With r²SCAN, we obtain for an In atom (with a share of the trapped electrons; neighbours O at 2.15, 2.17, 2.17, 2.21 and 2.38 Å; nearest metal Ga at 2.53 Å; 4.04 Å from the defect) at interstitial H (charge -1; as a hydroxyl; nearest metals Ga at 2.4 Å, Ga at 2.4 Å, Zn at 2.5 Å, In at 3.1 Å and In at 3.2 Å) in non-crystalline InGaZnO4 formed by cooling at 3 kelvin per picosecond (remark: a learned potential made the glass; metals trap two of the electrons, and in HSE06 such forms are almost never as stable as charge +1; includes a lasting rearrangement of the glass) a change in s-orbital occupation in the atomic sphere relative to the same atom in the defect-free structure of 0.12.